Within optB86b-vdW on r²SCAN geometries, scandium impurity atoms dissolved in elemental rhodium (space group Fm-3m) (remark: the same calculation in r2SCAN missed its lab check on differences between solutes) is found to have an equilibrium activation energy for diffusion by the vacancy mechanism, relative to its most stable site of 3.71 eV. The band of the bend of CH bonded to two C and Ir (mixed with the rock of CH2 bonded to two C; the 8th highest in wavenumber of 8 such; one mode per cell) at the reacting site after the step O-H* + Ir(EtCp)(cod) → O-Ir(cod)* + EtCpH (cod = 1,5-cyclooctadiene) on α-cristobalite SiO2(101) slab bearing 4.9 single silanols (≡Si-OH) per square nanometer of surface (simulation cell of 1.6 nm²) was studied in PBEsol (remark: not checked against measurements; another conformer than in r2SCAN+rVV10; the product may have lower forms), where its IIR per cell (E ⊥ surface) equals 2.9 km/mol. dissociation of adsorbed CH2CH into C2H2* and H* on Al-terminated Ni2Al3(10-11) was studied in RPBE//rev-vdW-DF2, where its Ea from the adsorbed reactant equals 0.66 eV. Within r²SCAN+rVV10//rev-vdW-DF2, the reaction Zr(CH3)2(Cp)* → Zr(CH3)(Cp)* + CH3* on Al-terminated D023-ZrAl3(110) (remark: this method puts whole depositions too far uphill) is found to have a surface reaction energy ΔE, each adsorbate in its own cell of -0.36 eV. SiMe3(NHSiMe3) adsorbed on Si0.5Ge0.5(100)-(2×1), with one Cl on each dimer atom (molecular adsorption, coverage 0.82 nm⁻²) was studied in HSE06-D3//r²SCAN+rVV10 (remark: not checked against measurements; one random arrangement of the alloy), where its adsorbate binding energy Eb (more negative = stronger binding) equals -0.57 eV. Within r²SCAN-D4/SMD//B3LYP-D4, the Si-N cleavage reaction in silicon nitride wet etching by aqueous H2F3⁻ (model cluster Si(NHSiH3)(NH2)2-NHSiH3) (3 added explicit waters, c(etchant) = 1 mol/L, along the associative path) (remark: this method missed its lab check; the change with temperature is unreliable; probably overstates the barrier, as another protonated group would leave first; ωB97M-V's Si-N barriers are far below those from measured etch rates) is found to have a log₁₀(k_TST/s⁻¹) per bond (80 °C, [etchant] = 1 M) of 6.2. An O atom (bonded to 2 In and 2 Zn; 3.18 Å from the defect) at an O vacancy (charge +2; the missing O was bonded to 1 In and 3 Zn; nearest metals Zn at 2.4 Å, Zn at 2.5 Å, Zn at 2.7 Å, Zn at 3.1 Å and In at 3.1 Å) in amorphous In-Zn oxide (In:Zn = 1:5) was studied in LAK on r²SCAN geometries (remark: such values missed their lab check; a learned potential made the glass; includes a lasting rearrangement of the glass), where its ¹⁷O quadrupolar coupling constant C_Q equals 2.10 MHz. Within PBEsol, Dy-substituted GaN in the layered hexagonal phase, kept flat, with Dy at 4.17% cation-site occupancy (zero pressure, one Ga46Dy2N48 SQS) (remark: the same calculation in HSE06 missed its lab check; 4f levels left out) is found to have a computed band gap (counting any defect levels) of 1.34 eV. Within G0W0@ωB97X-D3(BJ)//ωB97X-D3(BJ), gaseous GeCl3(OEt) (name: trichloro(ethoxy)germane) is found to have an electron binding energy of occupied level 7, numbered downward from the highest with degenerate levels taken together of 14.1 eV, an electron binding energy of occupied level 8, numbered downward from the highest with degenerate levels taken together of 14.2 eV, an electron binding energy of occupied level 9, numbered downward from the highest with degenerate levels taken together of 14.7 eV, an electron binding energy of occupied level 10, numbered downward from the highest with degenerate levels taken together of 15.2 eV, an electron binding energy of occupied level 11, numbered downward from the highest with degenerate levels taken together of 16.3 eV and an electron binding energy of occupied level 12, numbered downward from the highest with degenerate levels taken together of 16.8 eV. a Ge dangling bond (backed by two Si and one Ge) near the interface of SiO2 on relaxed Si0.5Ge0.5(001) (0.5 Å into the Si0.5Ge0.5 from interface 2, total charge +1, reaction: Ge-H + H on an anion → bare Ge + H2) was studied in HSE06 (remark: one path at one site in one model; this method missed its lab check), where its forward reaction barrier equals 0.43 eV, its Ea,rev equals 0.20 eV and its reaction energy ΔEr (EFS − EIS) equals 0.23 eV. the gas-phase silylation ScCp2Cl + Si2H6 → Sc(SiH3)Cp2 + SiH3Cl was studied in ωB97X-D3(BJ), where its new Sc–Si bond length in the first product equals 2.69 Å, its BO_Mayer(Sc–Si) of the new bond in product 1 equals 0.87, its first product's Hirshfeld charge on scandium equals 0.39 e, its distance between the newly bonded Si and Cl atoms in the second product equals 2.05 Å, its Mayer bond order between the newly bonded Si and Cl atoms in the second product equals 1.13 and its Hirshfeld partial charge q(Si) in the second product equals 0.34 e. Within ωB97M-V//ωB97X-D3(BJ), the gas-phase abstraction Ru(CH2CHCH2)2(cod) + H → Ru(cyclo[CH2CH2CHCHCH2CHCHCH])(CH2CHCH2)2 + H2 (cod: 1,5-cyclooctadiene) (remark: this method missed its lab check on transition metals' reaction enthalpies) is found to have a ΔH of reaction at 298 K of -23.2 kJ/mol, a Gibbs free energy of reaction at 100 °C and 1 bar of -39.2 kJ/mol, a Gibbs free energy of reaction at 200 °C and 1 bar of -43.5 kJ/mol, a Gibbs free energy of reaction at 300 °C and 1 bar of -48.1 kJ/mol and a Gibbs free energy of reaction at 400 °C and 1 bar of -52.6 kJ/mol. The band of the Ge-N stretch of N bonded to two C and Ge (mixed with the symmetric N-C stretch of CH3 bonded to N; one mode per cell) at the reacting site after the step Ge-H* + SiMe3(NMe2) → Ge-NMe2* + SiHMe3 on dimerized Ge(100) slab (2×1 reconstruction, one terminal H per dimer atom) (simulation cell of 1.3 nm²) was studied in rev-vdW-DF2 (remark: the product may have lower forms), where its avg. bond length (stretching bonds) equals 1.873 Å. Within LC-ωPBE-D3(BJ)/SMD//B3LYP-D4, the aqueous cleavage of the Si-O bond of SiH2(GeH3)-OH (a cluster model of SiGe) by OH⁻ (3 further explicit waters, etchant at 1 mol/L, associative path) (remark: this method missed its lab check) is found to have a G(reactant complex) − G(separated reactants) at 25 °C of -8.5 kJ/mol, a G_rel of the 1st TS (forming Si–O bond, 25 °C, zero at separated reactants) of 50.6 kJ/mol, a ΔG(separated reactants → intermediate adduct) at 25 °C of 20.0 kJ/mol, a G_rel of transition state 2 (H transfer and Si–O bond rupture, 25 °C, zero at the isolated reactants) of 44.4 kJ/mol and a product-complex free energy at 25 °C, referenced to the free reactants of -9.3 kJ/mol. Cl migration by the interstitial mechanism in Ni2Si (space group Pnma) (at the highest saddle for diffusion in three dimensions, Cl next to 5 Ni and 2 Si, host Ni displaced off the lattice sites) was studied in r2SCAN, where its Cl Bader charge equals -0.73 e and its chlorine atomic volume V from Bader partitioning equals 12.8 Å^3. Within ωB97X-D3(BJ), gaseous La(NH2)(OiPr)2⁻ (doublet, anion of: amidodiisopropoxolanthanum) is found to have a La–N distance of 2.356 Å, a La–O distance (center to ligand) of 2.226 Å, a smallest N–La–O valence angle of 106 degrees, a widest N–La–O angle of 107 degrees and a θ_O-La-O of 109 degrees.